First-principles data

Formula	Symmetry	Case	Functional	Remark	Result
cubic osmium monosilicide	Pm-3m	freestanding 0.44-nm-thick (100)-oriented thin film, 3-atomic-layer slab with two Si-terminated surfaces	r²SCAN	-	density of states at the Fermi level 0.367 states/(eV atom)
wurtzite BeO	P63mc	Cl on O's site next to a vacancy of O, in the lowest form on its migration path	PBEsol	a rival form or path lies close; not checked against measurements	lowest principal value of the elastic dipole (positive if it expands the crystal) (charge +1, Fermi level at the valence band top) 9.3 eV; middle principal value of the elastic dipole (positive if it expands the crystal) (charge +1, Fermi level at the valence band top) 10.0 eV; highest principal value of the elastic dipole (positive if it expands the crystal) (charge +1, Fermi level at the valence band top) 15.5 eV
(10-10) surface of α-quartz SiO2 bearing 7.6 vicinal silanols per nm²	-	gain peak (mostly the symmetric C-H stretch of CH3 bonded to Si) in the infrared difference spectrum (after less before, reacting groups only, field normal to the surface, 20 cm-1 line width) of the step O-H* + SiMe3(NMe2) → O-SiMe3* + HNMe2, cell covering 1.3 square nanometres	r2SCAN+rVV10	not checked against measurements; the product may have lower forms	infrared intensity gained (per cell, as that of one line of the same height) 8.1 km/mol
α-quartz germania	-	nitrogen substitutional on oxygen adjacent to an aluminum substitutional on germanium (N_O–Al_Ge), charge +1, spin 1/2, about C1 symmetry, nucleus: O with 1 N at 1.33 Å and 1 Ge at 1.88 Å, part of the defect, 1.33 Å from the atom with the most spin	HSE06	-	isotropic ¹⁷O hyperfine coupling a -34.7 MHz; axial ¹⁷O hyperfine coupling b (A∥ = a + 2b) -51.8 MHz; quadrupole coupling eQVzz/h of ¹⁷O -12.5 MHz; field-gradient asymmetry η 0.23; net spin on the atom (in its Voronoi cell) 0.287 electrons; net s spin on the atom (in its PAW sphere) 0.006 electrons
TiO2 glass	-	reaction Ti-O + CH3OH → Ti-OCH3 + H-O of one molecule with one Ti-O bond, at one Ti–O–Ti linkage of 155°, 1.93 Å breaking bond selected for a low-energy final state, target Ti bonded to 5 O, leaving O to 2 Ti	transition-state theory on r2SCAN+rVV10	not checked against measurements; a learned potential made the glass; other bonds change too; may be several orders of magnitude too high; the search is unsure in glasses with a metal; the attacked bond doesn't fully break; includes a lasting rearrangement of the glass; no tunnelling or back reaction	log10 of the rate per bond in s⁻¹ (in equilibrium with the gas at 1 bar, 25 °C) -13.4
HZO	Pc	cobalt substitutional on hafnium (Co_Hf), polar orthorhombic phase, Hf and Zr in alternate (001) planes, charge 0, spin 5/2, about C1 symmetry, nucleus: O with 1 Co at 2.09 Å, 1 Hf at 2.10 Å and 2 Zr at 2.12 to 2.23 Å, 2.09 Å from the atom with the most spin	HSE06	a lower, rearranged state exists	principal ¹⁷O hyperfine value (smallest in size) -5.67 MHz; principal ¹⁷O hyperfine value (middle in size) -6.01 MHz; principal ¹⁷O hyperfine value (largest in size) -18.0 MHz; core-polarization part of the isotropic ¹⁷O hyperfine coupling 2.94 MHz
gas-phase dissociative electron attachment e⁻ + GeCl2(NMe2) → GeCl(NMe2)⁻ + Cl	-	-	CCSD(T)//ωB97X-D3(BJ)	not checked against measurements	thermochemical threshold energy at 0 K 1.37 eV
indium gallium oxide (amorphous, 1 In per 2 Ga)	-	Ga atom (neighbours O at 1.80, 1.82, 1.90 and 1.99 Å; nearest metal Ga at 2.97 Å; 2.1 Å from the defect) at an O vacancy (charge +2; the missing O was bonded to 1 In and 2 Ga; nearest metals Ga at 2.1 Å, Ga at 2.2 Å, In at 2.9 Å, In at 3.3 Å and Ga at 3.4 Å)	LAK on r2SCAN geometries	such values missed their lab check; a learned potential made the glass; the sign means little, as η is near 1	quadrupole coupling C_Q of ⁷¹Ga -29.3 MHz; field-gradient asymmetry η 0.90
reaction Zr(N(CH3)2)* + H* → Zr* + HN(CH3)2* on Al-terminated D023-ZrAl3(110)	-	-	harmonic transition-state theory on r2SCAN+rVV10//rev-vdW-DF2	the same calculation in rev-vdW-DF2 missed its lab check on barriers	log10 of the forward rate constant in s⁻¹ (200 °C, per site at unit coverages) -11.8; log10 of the forward rate constant in s⁻¹ (300 °C, per site at unit coverages) -7.6; log10 of the forward rate constant in s⁻¹ (400 °C, per site at unit coverages) -4.7; log10 of the backward rate constant in s⁻¹ (300 °C, per site at unit coverages) -0.1
interstitial F in amorphous In-Ga-Zn oxide (In:Ga:Zn = 2:2:1)	-	-	HSE06	a learned potential made the glass; not checked against measurements; a lower hop is often missed; one hop doesn't show how mobile it is	standard deviation over sites of the lowest single-hop barrier (charge -1, F moves to another place) 0.48 eV
vacancy-compensated Be-doped Pca2₁ HfO2, Be on 3.12% of cation sites and vacancies on 1.56% of O sites	-	biaxially strained (-2%) (111) film, one Hf31BeO63 special quasi-random supercell, monodomain state, direction 1 the long axis and direction 3 the polar axis, with P measured from fluorite	PBEsol	not checked against measurements	piezoelectric constant e33 -1.86 C/m²; piezoelectric constant e31 -1.15 C/m²; piezoelectric constant e32 -1.42 C/m²; piezoelectric constant e15 -0.09 C/m²; piezoelectric constant e24 0.64 C/m²
reaction CuCl* → Cu* + Cl* on Al-terminated θ-CuAl2(001) precovered with 5.5 Cu per nm²	-	1.46 nm² of surface per periodic cell	harmonic transition-state theory on r2SCAN+rVV10//rev-vdW-DF2	the same calculation in rev-vdW-DF2 missed its lab check on clean surfaces' barriers; the layer has a lower arrangement that the search missed; the surface itself rearranges; the layer rearranges into a lower form than its reference; a lower path, on which other bonds change too, may exist	log10 of the reaction probability per collision from the gas (300 °C) 0.0
amorphous phase of In-Ga-Zn-O with 1:3:6 cation stoichiometry	-	Zn atom (bonded to 5 O; 3.64 Å from the defect) at an O vacancy holding one H (charge -1; as H on metal; the missing O was bonded to 4 Zn; nearest metals Zn at 1.6 Å, Zn at 1.8 Å, Zn at 1.8 Å, Zn at 2.3 Å and Zn at 3.1 Å)	LAK on r2SCAN geometries	such values missed their lab check; a learned potential made the glass; metals trap two of the electrons, and in HSE06 such forms are almost never as stable as charge +1	quadrupole coupling C_Q of ⁶⁷Zn -18.3 MHz
molybdenum disulphide	-	S recoil, 2H phase, CN = 3 (Mo), 150-atom supercell, T = 0 K, r2SCAN+rVV10 lattice parameters, v₀ ∥ [-1 0.24 0.76 0.03], 38° from a bond axis, miss distance 0.9 Å to the S atom 3.0 Å ahead, single MD trajectory, 18.8 eV PKA	HSE06 on r2SCAN geometries	not checked against measurements	energy stored in the relaxed damage 6.06 eV
interstitial C defect in the near-interface region of an Al2O3/4H-SiC(0001) stack	-	3.6 Å into the 4H-SiC from interface 2, the C face, (000-1), of 4H-SiC against Al2O3, bonded to 1 C + 3 Si at charge +2, bonded to 1 C + 3 Si at charge -2	HSE06	one site in one model	net spin moment (charge state +1) 1 μB; length of the C atom's shortest bond, to C (charge state +1) 1.352 Å; intrinsic atomic orbital (IAO) charge of the C atom (charge state +1) -0.68 e; largest Hirshfeld spin of one atom, on C (charge state +1) 0.30 μB
epitaxial Al0.25Ga0.75N constrained to the in-plane lattice of its GaN(0001) substrate	-	N vacancy (charge 0; spin moment 1 μB; 1.6 Å into the GaN from the interface at the Ga face (0001) of GaN; nearest its centre are Ga at 1.9 Å, Ga at 1.9 Å and Ga at 1.9 Å) in a stack	PBEsol on HSE06 geometries	atoms' shifts narrowly missed their lab check; one small model of the interface; the alloy is an ordered stand-in	initial-state Ga 2p binding-energy shift caused by the defect (mean over 3 atoms 1.9 Å from the defect's centre, the lower in value of 2 sorts there) 0.34 eV; initial-state Ga 2p binding-energy shift caused by the defect (one atom 1.9 Å from the defect's centre, the higher in value of 2 sorts there) 0.38 eV; initial-state N 1s binding-energy shift caused by the defect (mean over 5 atoms 3.1 Å from the defect's centre) 0.14 eV; initial-state N 1s binding-energy shift caused by the defect (mean over 6 atoms 3.2 Å from the defect's centre) 0.01 eV; initial-state Ga 2p binding-energy shift caused by the defect (one atom 3.2 Å from the defect's centre) -0.01 eV; initial-state N 1s binding-energy shift caused by the defect (one atom 3.3 Å from the defect's centre) -0.04 eV
gallium zinc oxide (amorphous, 1 Ga per 5 Zn)	-	Zn atom (bonded to 3 O and 1 H; to 4 O without the defect; 2.15 Å from the defect) at an O vacancy holding one H (charge -1; as H on metal; the missing O was bonded to 1 Ga and 3 Zn; nearest metals Zn at 1.6 Å, Zn at 2.2 Å, Zn at 2.2 Å, Ga at 2.3 Å and Zn at 3.3 Å)	LAK on r2SCAN geometries	such values missed their lab check; a learned potential made the glass; it may ionize in a larger cell; metals trap two of the electrons, and in HSE06 such forms are almost never as stable as charge +1	quadrupole coupling C_Q of ⁶⁷Zn 45.8 MHz
clean rutile SnO2(110)	-	F atom (in F5Mo; bonded to Mo; F-Mo 1.85 Å) of reacted MoF6 (split into F5Mo (on O and Sn) and F (on Sn)), coverage = 0.78/nm2	r2SCAN ΔSCF on r2SCAN+rVV10 geometries	not checked against measurements; other products may be lower; less sure, as electrons probably drifted into a level that the hole pulls down	core-level F 1s binding-energy shift (relative to F bonded to Mo in gaseous MoF6) -1.94 eV; final-state (screening) part of the F 1s shift (relative to F bonded to Mo in gaseous MoF6) -1.64 eV
short-circuited W(110)/Pca2_1-Hf0.5Zr0.5O2(001)/W(110) heterostructure	-	8 cation planes thick, ordered alloy, bcc W strained to fit the film, single domain, polarization counted from cubic fluorite, with Sn in place of all the outermost cations at its top interface, polarized toward the top interface	r2SCAN+rVV10	not checked against measurements	mean out-of-plane polar cation-anion offset in the bulk 0.29 Å
reaction CO* → C* + O* on Si-terminated NiSi2(111) precovered with 7.8 CO per nm²	-	1.15 nm² of surface per periodic cell	RPBE//rev-vdW-DF2	the surface itself rearranges; an adsorbed state may be short-lived; the layer has a lower arrangement that the search missed; the layer is metastable; the reactant is unbound in this method, so this means little	activation barrier from the adsorbed reactant 1.34 eV
amorphous phase of In-Ga-Zn-O with 10:1:1 cation stoichiometry	-	In atom (bonded to 5 O at 2.02 to 2.19 Å), sample 6, generated by quenching, no defect introduced	LAK on r2SCAN geometries	such values missed their lab check, which had only other elements; a learned potential made the glass	quadrupole coupling C_Q of ¹¹⁵In -88 MHz
gaseous CoCp(C2Me2)	-	name: (2-butyne)(cyclopentadienyl)cobalt	PBE0-D3(BJ)//ωB97X-D3(BJ)	not checked against measurements; a ground state's spin is unsure	vertical ionization energy 7.14 eV; adiabatic ionization energy 6.52 eV; vertical electron affinity 0.29 eV; adiabatic electron affinity 0.60 eV
amorphous phase of In-Ga-Zn-O with 3:2:1 cation stoichiometry	-	In atom (bonded to 6 O at 2.04 to 2.44 Å), sample 7, generated by quenching, no defect introduced	r2SCAN with semicore states	such values missed their lab check, which had only other elements; a learned potential made the glass	quadrupole coupling C_Q of ¹¹⁵In -335 MHz
alpha-Al2O3	R-3c	Ca on Al's site next to a vacancy of O, charge 0, spin 1/2, about C1 symmetry	HSE06	-	net spin on all the Al atoms 0.53 electrons; net spin on all the Ca atoms 0.18 electrons; net spin on all the O atoms 0.29 electrons
alpha-AlF3	R-3c	interstitial Ni	DD-RSH-CAM	a lower state may be missing; less sure for a partly filled d or f shell; the host's gap may be too wide; this method missed its lab check	transition level below conduction band (-1/-2) 0.64 eV
InGaZnO4 glass	-	reaction Zn-O + CH3OH → Zn-OCH3 + H-O of one molecule with one Zn-O bond, at a representative 1.99 Å Zn–O bond, attacked Zn coordinated by 5 O, leaving O by 3 Zn and 1 Ga at 101°, 105° and 132° to the bond	rev-vdW-DF2 on r2SCAN+rVV10 geometries	barely checked against measurements; a learned potential made the glass; other bonds change too; probably about 0.2 eV too low, to judge by coupled cluster on molecules; the search is unsure in glasses with a metal; a higher saddle may lie on the way	transition-state energy (relative to the free gas and the empty glass) 3.90 eV; activation barrier (from the molecule's lowest state beside the bond) 0.32 eV
C_O with added H near the a-Al2O3/a-In3GaZn2O8 interface	-	distance from interface 1 into the amorphous Al2O3: 0.3 Å	HSE06	one site in one model	net spin moment (charge state +2) 1 μB; largest Hirshfeld spin of one atom, on C (charge state +2) 0.66 μB
interstitial H in amorphous In-Ge oxide (In:Ge = 5:1)	-	Fermi level at the conduction band minimum, against ½H2	r²SCAN	a learned potential made the glass; the activation energy is too high, to judge by measurements on In-Ga-Zn oxides	standard deviation over samples of the lowest formation energy plus long-range migration barrier (charge +1) 0.14 eV
ZrN	Fm-3m	free-standing 2.29 nm thick (100) film, 10 atomic layers, 300 K, current along [011], by projection on atomic spheres	r²SCAN	-	share of the ballistic conductance (layer 1 from the top, Zr/N) 9.3 %; share of the ballistic conductance (layer 2 from the top, Zr/N) 11.0 %; share of the ballistic conductance (layer 3 from the top, Zr/N) 9.7 %; share of the ballistic conductance (layer 4 from the top, Zr/N) 10.2 %; share of the ballistic conductance (layer 5 from the top, Zr/N) 9.8 %
zinc-blende gallium antimonide	-	antisite antimony on the gallium sublattice (Sb_Ga), total spin moment of 0 μB in the +2 charge state and 1 μB in the +1 charge state	r²SCAN	-	mass-weighted displacement ΔQ between the charge states (+2/+1) 1.95 amu^½ Å; largest displacement of an atom between the charge states (+2/+1) 0.07 Å
NH2/H-terminated GaN(10-10) (one NH2 per surface Ga, one H per surface N)	-	reaction NH2* + H2O2 → OOH* + NH3 (surface group's replacement), calculated in a cell of 0.99 square nanometers	r2SCAN+rVV10	not checked against measurements	activation barrier (from the adsorbed state) 0.77 eV; transition-state energy (relative to the separated reactants) -0.14 eV; reverse barrier (from an intermediate) 0.31 eV
indium gallium oxide (amorphous, 1 In per 5 Ga)	-	O atom (bonded to 1 In and 2 Ga; 3.49 Å from the defect) at an O vacancy holding one H (charge -1; as H on metal; the missing O was bonded to 1 In and 2 Ga; nearest metals Ga at 1.6 Å, In at 1.7 Å, Ga at 2.2 Å, Ga at 3.3 Å and In at 3.4 Å)	LAK on r2SCAN geometries	such values missed their lab check; a learned potential made the glass; metals trap two of the electrons, and in HSE06 such forms are almost never as stable as charge +1; includes a lasting rearrangement of the glass	quadrupole coupling C_Q of ¹⁷O -4.71 MHz